Sc8RuCu2 in C2/m, (110) surface, 4.5 Å film by r2SCAN => work function 3.0 eV